Simulation summary

Within PET-OMat-S (machine-learned potential), cubic AlLaO3 (Pm-3m) (uniaxial strain ∥ [001]: -1%) is found to have a strain-induced change in total energy of 0.925 meV per atom and a uniaxial stress (tension positive) of -2.683 GPa.
Within LDA, orthorhombic GeSe (uniaxial strain ∥ [001]: +0.75%) (remark: doubtful: it relaxed to a cell whose proportions differ from the given one's by over 8%) is found to have a strain-induced change in total energy of 0.055 meV per atom and a uniaxial stress (tension positive) of 0.152 GPa.
BiSbSeTe2 (C2/m) (under biaxial strain of +3% in the (100) plane, other dimensions fixed) was studied in PBE+D3, where its strain-induced change in total energy equals 16.47 meV per atom and its ⟨σ_∥⟩ (tension positive) equals 2.484 GPa.
sellaite (F2Mg) (-0.5% equibiaxial strain in (001)) was studied in LDA, where its strain-induced change in total energy equals 0.332 meV per atom and its ⟨σ_∥⟩ (tension positive) equals -1.007 GPa.
hcp Ru (+3% equibiaxial strain in (10-10)) was studied in GFN1-xTB (tight binding), where its strain-induced change in total energy equals 35.41 meV per atom and its ⟨σ_∥⟩ (tension positive) equals 11.81 GPa.
ordered In0.5Ga0.25Al0.25Sb (Cm) (+1.5% equibiaxial strain in (001)) was studied in LDA, where its strain-induced change in total energy equals 3.678 meV per atom and its ⟨σ_∥⟩ (tension positive) equals 1.244 GPa.
Heusler MnNi2Sn (+2% axial strain along [110] at fixed cross-section) was studied in MACE-MPA-0 (machine-learned potential), where its strain-induced change in total energy equals 3.997 meV per atom and its uniaxial stress (tension positive) equals 4.462 GPa.
Cu4Na2S3 (C2/m) (under biaxial strain of +2.4% in the (010) plane, other dimensions fixed) was studied in GGA-PBEsol, where its strain-induced change in total energy equals 6.443 meV per atom and its ⟨σ_∥⟩ (tension positive) equals 2.527 GPa.
GaInO4Zn (R3m) (uniaxial strain ∥ [11-20]: -1.5%) was studied in PET-OMat-S (machine-learned potential), where its strain-induced change in total energy equals 1.339 meV per atom and its uniaxial stress (tension positive) equals -2.342 GPa.
ordered In0.25Ga0.75N (P-4m2) (+1.2% equibiaxial strain in (001)) was studied in GFN1-xTB (tight binding), where its strain-induced change in total energy equals 1.642 meV per atom and its ⟨σ_∥⟩ (tension positive) equals 1.530 GPa.
Within GGA-PBE, wurtzite ZnSe (P63mc) (+1% uniaxial strain along [0001], other dimensions held) is found to have a strain-induced change in total energy of 0.557 meV per atom and a uniaxial stress (tension positive) of 1.079 GPa.
CdMnSe2 (R-3m) (uniaxial strain ∥ [0001]: -1.5%) was studied in MACE-MPA-0 (machine-learned potential), where its strain-induced change in total energy equals 1.019 meV per atom and its uniaxial stress (tension positive) equals -0.971 GPa.
Within LDA, Ag2BiO6P (R3) (uniaxial strain ∥ [0001]: -2.4%) is found to have a strain-induced change in total energy of 0.645 meV per atom and a uniaxial stress (tension positive) of -0.354 GPa.
cubic BaO3Ti (Pm-3m) (-2% equibiaxial strain in (111)) was studied in rigid-ion Morse (force field), where its strain-induced change in total energy equals 12.80 meV per atom and its ⟨σ_∥⟩ (tension positive) equals -8.298 GPa.
Within BKS (force field), stishovite (SiO2) (P42/mnm) (+3% uniaxial strain along [100], other dimensions held) is found to have a strain-induced change in total energy of 13.12 meV per atom and a uniaxial stress (tension positive) of 17.78 GPa.
ordered W0.5Mo0.5STe (P-6m2) (sheared by +1.5% between the [11-20] and [0001] axes) was studied in PBE+D3(BJ), where its strain-induced change in total energy equals 0.368 meV per atom and its shearing stress (τ) equals 0.384 GPa.
B5GaN5P (P3m1) (under biaxial strain of +2.4% in the (0001) plane, other dimensions fixed) was studied in PET-OMat-S (machine-learned potential), where its strain-induced change in total energy equals 15.27 meV per atom and its ⟨σ_∥⟩ (tension positive) equals 12.46 GPa.
Within Tersoff (force field), ordered Ge0.625Si0.375 (P3m1) (uniaxial strain ∥ [11-20]: +0.5%) is found to have a strain-induced change in total energy of 0.246 meV per atom and a uniaxial stress (tension positive) of 0.726 GPa.
Within MACE-MPA-0 (machine-learned potential), Al2GaO6Sc (R3) (uniaxial strain ∥ [0001]: +0.5%) is found to have a strain-induced change in total energy of 0.187 meV per atom and a uniaxial stress (tension positive) of 1.225 GPa.
hcp Ni (P63/mmc) (-1.6% biaxial strain in the (11-20) plane) was studied in CHGNet 0.3.0 (machine-learned potential), where its strain-induced change in total energy equals 5.505 meV per atom and its ⟨σ_∥⟩ (tension positive) equals -4.585 GPa.
Within LDA, NiRuSi2 (P21) (+0.8% equibiaxial strain in (100)) is found to have a strain-induced change in total energy of 1.702 meV per atom and a ⟨σ_∥⟩ (tension positive) of 3.034 GPa.
Within MACE-MPA-0 (machine-learned potential), CoMnSc (Amm2) (-2% equibiaxial strain in (100)) is found to have a strain-induced change in total energy of 9.620 meV per atom and a ⟨σ_∥⟩ (tension positive) of -5.798 GPa.
ordered W0.5Mo0.5O3 (Amm2) (under biaxial strain of +2% in the (001) plane, other dimensions fixed) was studied in r²SCAN, where its strain-induced change in total energy equals 12.29 meV per atom and its ⟨σ_∥⟩ (tension positive) equals 6.701 GPa.
Al2NiTa (I-4m2) (uniaxial strain ∥ [001]: -1.5%) was studied in EAM (force field) (remark: doubtful: it relaxed to a cell whose proportions differ from the given one's by over 8%), where its strain-induced change in total energy equals 0.316 meV per atom and its uniaxial stress (tension positive) equals -0.447 GPa.